PET-OMat-S (machine-learned potential) predicts that neutral Te on the S site (site 3 of 3) in trigonal ordered PdTe1.25S0.75 [P3m1] (36-atom cell, μi = μi(pure element)) (remark: doubtful: it includes the strain energy of another functional's geometry) has a formation enthalpy of -0.44 eV.
optB88-vdW gives a substitutional Sb impurity at the Al site (site 1 of 2) in rhombohedral tetraaluminium tricarbide (1 out of 28) (remark: doubtful: it includes the strain energy of another functional's geometry) an energy of substitution of 6.24 eV.
N12 predicts that an isolated sheet of F6 Ni1 Sn2 has an E_vac − E_CBM of 5.33 eV.
optB88-vdW gives a neutral vacancy on the Hf sublattice (next to 2 S and 4 Se) in a sheet of Hf2 S1 Se5 Ta1 (27-atom cell, μi = μi(pure element)) (remark: doubtful: it includes the strain energy of another functional's geometry) a formation enthalpy of 5.08 eV.
HSE06 hybrid DFT gives Ti substituting for V (site 1 of 2) in Ta2NbV2N5 [P3m1] (1 in 8) a near-Fermi-level density of states (DOS, window half-width ≈ 0.4 eV) of 0.177 states/eV per atom.
DFT-LDA gives Hf2Zr2FeNiAs2 [Pm] a near-Fermi-level density of states (DOS, window half-width ≈ 0.4 eV) of 0.768 states/eV per atom.
r2SCAN meta-GGA predicts that a neutral Mo vacancy in Ba2MoO4 [I4/mmm] (35-atom cell) has a near-Fermi-level density of states (DOS, window half-width ≈ 0.4 eV) of 0.303 states/eV per atom.
r2SCAN meta-GGA gives the (0 1 0) monoclinic Ag2 Ge1 Te3 surface [Cc] (6.7 Å thick) a specific surface energy of 0.28 J/m^2.
r2SCAN meta-GGA gives a substitutional Se impurity at the S site (site 2 of 7) in trigonal S7 Sn3 Te1 Ti1 [P3m1] (1 out of 21) (remark: doubtful: it includes the strain energy of another functional's geometry) an energy of substitution of 0.17 eV.
r2SCAN meta-GGA gives monoclinic Al1 In1 Se3 [Cc] an average bond length from Al to its 4 closest atoms of 2.413 Å.
BEEF-vdW gives the (100) surface of RuCo4Ni2 [I4mm] (5.0 Å film) (remark: doubtful: the cells may differ in a second way, such as a distortion that only some of them made, so their differences needn't come from the stated change) a work function φ of 4.88 eV.
B3LYP gives orthorhombic Ag2 Al1 Ga1 O8 Zn4 [Amm2] a computed bandgap energy of 2.13 eV.
HSE06 hybrid DFT predicts that neutral Ba on the Nb site in cubic Ba3 Nb4 O12 [Im-3m] (cell size N_atoms = 38) has a near-Fermi-level density of states (DOS, window half-width ≈ 0.4 eV) of 0.074 states/eV per atom.
DFT-LDA predicts that the neutral H interstitial in monoclinic As2 Rb3 [C2/c] (arsenic-rich, 30 atoms/cell) (remark: doubtful: it includes the strain energy of another functional's geometry) has a formation enthalpy of -0.43 eV.
r2SCAN meta-GGA gives orthorhombic Co4 Ni1 [Immm] (remark: doubtful: it includes the strain energy of another functional's geometry) a heat of formation of -0.01 eV/atom.
HSE06 hybrid DFT predicts that the (001) surface of HfNb2Ge [Cmcm] (8.1 Å film) has a computed bandgap energy of 0.00 eV.
HSE06 hybrid DFT gives tetragonal Mo1 Nb3 Ni1 Ti1 [I4/mmm] a near-Fermi-level density of states (DOS, window half-width ≈ 0.4 eV) of 0.693 states/eV per atom.
DFT (PBEsol) gives monoclinic ordered Na0.25Li0.75N3 [C2/m] (remark: doubtful: the cell isn't fully relaxed) a computed bandgap energy of 3.73 eV.
r2SCAN meta-GGA predicts that a neutral P vacancy in BaAg6P2 [P4/mmm] (36-atom cell) has a near-Fermi-level density of states (DOS, window half-width ≈ 0.4 eV) of 0.230 states/eV per atom.
r2SCAN meta-GGA gives neutral Ga on the As site (site 1 of 6) in rhombohedral Al1 As6 Ga6 Sb1 [R3m] (cell size N_atoms = 42) an avg. 1NN radial relaxation around the defect (+ outward, − inward) of -0.030 Å and a maximum host-atom displacement of 0.059 Å.
HSE06 hybrid DFT gives monoclinic Au2 Ca6 Cu10 Ga9 Mg3 [C2] (intermediate defect pair) a near-Fermi-level density of states (DOS, window half-width ≈ 0.4 eV) of 0.377 states/eV per atom.
DFT-LDA gives the neutral C interstitial in monoclinic As2 Ga1 Se3 Y6 [C2/m] (36-atom cell, μi = μi(pure element)) (remark: doubtful: it includes the strain energy of another functional's geometry) a formation enthalpy of 1.23 eV.
HSE06 hybrid DFT predicts that Na substituting for Ta in TaMoN [P4/nmm] (1 in 8) has a near-Fermi-level density of states (DOS, window half-width ≈ 0.4 eV) of 0.216 states/eV per atom.
BEEF-vdW predicts that the (001) surface of Nb6Mo5Cu [Immm] (20.2 Å film) has a computed bandgap energy of 0.00 eV.